Simulation summary

[r²SCAN] MoSe2, doped with 10^19.6 cm⁻³ Nb, grown at 900 °C with anion share 0.3 and 10^−3.5 bar of hydrogen, annealed at 425 °C (remark: in holes, at the solubility limit): log10 doping limit (cm⁻³) = 20.85